Q: What does PBEsol on r2SCAN geometries give for the recoil ejection of SiF3 from the surface of H/Si0.5Ge0.5(100)-(2×1) (1 H per dimer atom) + HF (2.4 nm⁻²) (kick along the outward normal to the group SiF3 as a whole, which has 1 Si-Ge bond to the surface and whose Si lies 1.01 Å below the highest atom, 1.22 nm² cell at 0 K) (remark: not checked against measurements)?
A: The E_removal (neutral SiF3 to infinite separation, unrelaxed) is 3.00 eV.

Task: estimate the RPBE on rescaled rev-vdW-DF2 geometries result for a layer of atomic O on the Si-terminated NbSi2(10-12) surface (4.9 O atoms/nm²) (remark: the same calculation in rev-vdW-DF2 missed its lab check on pure metals).
Answer: mean adsorption energy per O atom (O taken from gaseous H2O minus H2, negative if exothermic) -1.00 eV

Q: What does optB86b-vdW give for a parallel bilayer of SnS2 on ZrS2 midway between AbC AbC and AbC BcA stacking (sites lettered from the bottom, anions in capitals, strained to a common lattice) (remark: not checked against measurements; sensitive to the choice of valence shells)?
A: The stacking energy relative to AbC AbC is 23.39 meV per unit cell and the distance from the top atomic plane of the lower layer to the bottom atomic plane of the upper layer is 3.075 Å.

Task: estimate the DFT-r2SCAN result for an extra calcium atom in amorphous SiOₓ where x = 1.5 (Fermi level at mid-gap) (remark: not checked against measurements; the glass is a bond-switching model).
Answer: q of the most stable charge state 1 e

Task: estimate the DFT-r2SCAN result for a Ga atom (bonded to 5 O at 1.90 to 2.06 Å) in amorphous mixed oxide of indium, gallium and zinc in the atomic proportions 2:2:1 (defect-free, quenched sample 3) (remark: such values missed their lab check; a learned potential made the glass).
Answer: ⁷¹Ga quadrupolar coupling constant C_Q -9.8 MHz and electric field gradient asymmetry parameter 0.42

Task: estimate the DFT-r2SCAN result for a Ga atom (bonded to 4 O; 3.60 Å from the defect) at an O vacancy (charge +2; the missing O was bonded to 1 Ga and 2 Zn; nearest metals Zn at 2.3 Å, Zn at 3.0 Å, Ga at 3.4 Å, Zn at 3.5 Å and Ga at 3.6 Å) in am-InGaZnO4 (remark: not checked against measurements; a learned potential made the glass; includes a lasting rearrangement of the glass; without the cell's charged background, about 0.2 eV higher per unit of positive charge; with the core hole its sign may differ).
Answer: initial-state ΔBE(Ga 1s) vs. the Ga mean in the defect-free film -0.13 eV and initial-state Ga 1s core-level shift (CLS) from the same atom's binding energy in the pristine structure -0.38 eV

Task: estimate the DFT-HSE06 result for the Sb_Zr defect in ferroelectric orthorhombic ZrO2.
Answer: nearest-neighbor Sb-O distance (charge state +1) 1.95 Å, displacement of Sb from the lattice site in charge state +1 0.22 Å, nearest-neighbor Sb-O distance (charge state -1) 2.08 Å and displacement of Sb from the lattice site in charge state -1 0.19 Å

Q: What does r2SCAN+rVV10//rev-vdW-DF2 give for the reaction Pt(MeCp)(CH2)(CH3)2* → Pt(MeCp)(CH3)2* + CH2* on Si-terminated PtSi(011) (axes b < a < c) (remark: the same calculation in rev-vdW-DF2 missed its lab check; the barrier may be far too high, as the path may not begin at the reactant's lowest pose)?
A: The activation energy (E_a) relative to the adsorbed reactant state is 1.54 eV.

Q: What does r2SCAN-D4/SMD//B3LYP-D4 give for the aqueous cleavage of the Sn-O bond of Sn(OH)3-OGa(OH)2(H2O) (a cluster model of an oxide of In, Ga, Zn or Sn, such as IGZO or ITO) by F⁻ (3 further explicit waters, etchant at 1 mol/L, a path on which the metal first binds the new group) (remark: this method missed its lab check; includes the metal's uptake of water; the metal may hold too few waters; forms with a further bridge, which can be much lower, were left out)?
A: The G(reactant complex) − G(separated reactants) at 25 °C is -77.1 kJ/mol, the ΔG at 25 °C from the separated reactants to the first transition state (Sn–F bond formation with hydrogen transfer) is -42.5 kJ/mol, the free energy at 25 °C of the intermediate with the bond unbroken and a new non-aqua ligand on the metal centre, relative to the isolated reactants is -95.7 kJ/mol, the ΔG of TS2 vs. separated reactants (Sn–O cleavage, 25 °C) is -49.0 kJ/mol and the ΔG_PC relative to isolated reactants (T = 25 °C) is -81.9 kJ/mol.

Q: What does r2SCAN+rVV10 give for layered hexagonal ZnO doped with 33.3 cat% Mg, held flat (clamped to the wurtzite phase's (0001) plane at 0% biaxial strain, one quasi-random Zn32Mg16O48 cell) (remark: not checked against measurements)?
A: The unit-cell edge length a is 3.239 Å and the cell parameter c is 4.679 Å.

Q: What does PBEsol ΔSCF on r2SCAN+rVV10 geometries give for a Mo atom (in ClMoO2; bonded to 2 O and Cl, and to Ru of the surface) of the adsorbed product of the step MoO2Cl2 → MoO2Cl* + Cl* on bare Ru(0001) slab (coverage 0.99 per nm²) (remark: its lab check passed, but had no case like this; its calibration, in a metal, may not carry over; the product may have lower forms; less sure for a transition metal in a compound)?
A: The Mo 3d5/2 binding energy (referenced to the Fermi level, calibrated to one measured line) is 229.22 eV.

Task: estimate the optB88-vdW//rev-vdW-DF2 result for the decomposition of surface-bound CHCHCHCHCHC to surface-bound CHCHCCHCHC and hydrogen adatom on Co(0001) (remark: not checked against measurements).
Answer: reaction energy at infinite separation of the adsorbed species 0.13 eV

Q: What does DD-PBE0 on HSE06 geometries give for the P_Al defect in corundum (Al2O3) (charge +1, spin 1/2, about C3 symmetry, nucleus: Al with 6 O at 1.82 to 2.11 Å, 3.42 Å from the atom with the most spin, mean of 3 alike) (remark: this charge is never the stable one; the isotropic part lacks core polarization)?
A: The a_iso(²⁷Al) is 4.86 MHz and the b(²⁷Al) = (A_∥ − A_iso)/2 is 0.76 MHz.

Task: estimate the DFT-PBEsol result for the Σ41 (443)[1-10] symmetric tilt grain boundary in fcc Ir (remark: not checked against measurements; a lower structure may exist; the cut leaves faces that lie above the crystal's plain ones).
Answer: W_sep 5.11 J m-2

Q: What does rev-vdW-DF2 give for dissociation of adsorbed SiH2I2 into SiHI2* and H* on Si-terminated CoSi2(111) (remark: not checked against measurements)?
A: The reaction energy at infinite separation of the adsorbed species is -1.18 eV.

Task: estimate the transition-state theory on optB88-vdW//r2SCAN+rVV10 result for the reaction N-H* + HfCp2Me2 → N-Hf(C5H5)2Me* + CH4 (HfCp2Me2 = bis(cyclopentadienyl)dimethylhafnium) at a full inhibitor layer of butanal (bound by butanal → C4H8O*; 0.9 per nm²) on amorphous Si3N4, surface groups: 4.3 NH2/nm² + 4.3 NH/nm² (1.16 nm² cell, gas at 10 Pa) (remark: not checked against measurements; its edge-sharing tetrahedra may be unusually reactive; one patch of a glass that a learned potential made; the slab has a lower form; with estimated vibrations).
Answer: log10 of the site-normalized net reaction rate in s⁻¹ at 150 °C, with competing channels neglected -1.3, log10 of the site-normalized net reaction rate in s⁻¹ at 250 °C, with competing channels neglected -1.6 and log10 of the site-normalized net reaction rate in s⁻¹ at 350 °C, with competing channels neglected -1.8

Task: estimate the r2SCAN with a full core hole result for an O atom (neighbours In at 2.10 Å (which has 5 O), In at 2.20 Å (6 O), In at 2.24 Å (6 O), In at 2.27 Å (5 O)) in am-In2O3 (defect-free, quenched sample 2, 1 eV broadening, energy scale calibrated to ZnO's measured peak) (remark: not checked against measurements; a learned potential made the glass).
Answer: oxygen K-edge photoabsorption cross section at peak 1 of 2 1.38 Mb and oxygen K-edge photoabsorption cross section at peak 2 of 2 0.68 Mb

Q: What does DD-PBE0 on HSE06 geometries give for a nearest-neighbor As_Si–Ge_Si pair in α-quartz SiO2 (charge 0, spin 1/2, about C1 symmetry, nucleus: O with 1 Ge at 1.75 Å and 1 As at 1.86 Å, 1.86 Å from the atom with the most spin) (remark: this charge is never the stable one)?
A: The isotropic hyperfine interaction with the oxygen-17 nucleus is -96.9 MHz, the A_dip(¹⁷O) (A∥ = A_iso + 2A_dip) is -52.5 MHz, the ¹⁷O quadrupolar coupling constant C_Q is 7.12 MHz and the net spin within the atom's Voronoi cell is 0.297 electrons.

Task: estimate the DFT-HSE06 result for Cr on Te's site in free-standing monolayer 2H-MoTe2 (remark: may be a broken-symmetry spin state; such sites, shapes and spins missed their lab check).
Answer: total spin moment, charge state 0 4 μB and total spin moment, charge state -1 3 μB

Q: What does DFT-r2SCAN give for an O atom (bonded to 2 In and 1 Zn; to 2 In and 2 Zn without the defect; 3.81 Å from the defect) at an O vacancy (charge +2; the missing O was bonded to 3 In and 1 Zn; nearest metals Zn at 1.9 Å, In at 2.3 Å, In at 2.6 Å, In at 2.7 Å and In at 3.2 Å) in amorphous In-Zn oxide (In:Zn = 2:1) (remark: not checked against measurements; a learned potential made the glass; without the cell's charged background, about 0.2 eV higher per unit of positive charge; with the core hole its sign may differ)?
A: The initial-state ΔBE(O 1s) vs. the O mean in the defect-free film is -0.37 eV and the initial-state O 1s core-level shift (CLS) from the same atom's binding energy in the pristine structure is -0.66 eV.

Q: What does PBE0-D3(BJ)//ωB97X-D3(BJ) give for the oxidative addition reaction Ni(CO)3 + SiH4 → NiH(SiH3)(CO)3 in the gas phase (remark: the same calculation in ωB97M-V missed its lab check on transition metals' reaction enthalpies; a species has a lower, rearranged form)?
A: The molar reaction enthalpy Δ_rH at T = 298 K is 15.6 kJ/mol.

Q: What does optB88-vdW//rev-vdW-DF2 give for TiI3(ads) → TiI2(ads) + I(ads) on Ti5Si3(0001) with mixed Si/Ti termination (remark: the same calculation in rev-vdW-DF2 missed its lab check; the saddle is mainly another motion than the bond's breaking)?
A: The activation energy (E_a) relative to the adsorbed reactant state is 0.05 eV.

Q: What does r2SCAN on HSE06 geometries give for a nearest-neighbor B_Si–Mn_i pair in diamond cubic Si (charge 0, spin 2, about Cs symmetry, nucleus: Si with 4 Si at 2.35 to 2.36 Å, 4.8 Å from the atom with the most spin, mean of 2 alike) (remark: the isotropic part lacks core polarization)?
A: The ²⁹Si Fermi contact term is -4.96 MHz and the b(²⁹Si) (A∥ = a + 2b) is -0.91 MHz.

Task: estimate the r2SCAN + SOC + Boltzmann transport with a constant mean free path result for SrAu2Ga2 (P4/nmm) (r2SCAN structure) (remark: not checked against measurements).
Answer: transverse ordinary magnetoresistance Δρ/ρ_0 (three-axis mean, B × mean free path = 100 T·nm) 2.3 %, transverse ordinary magnetoresistance Δρ/ρ_0 (three-axis mean, B × mean free path = 1000 T·nm) 75 %, longitudinal orbital MR ratio [ρ(B) − ρ(0)]/ρ(0) at Bℓ = 100 T nm, three-axis mean 0.79 % and longitudinal orbital MR ratio [ρ(B) − ρ(0)]/ρ(0) at Bℓ = 1000 T nm, three-axis mean 12 %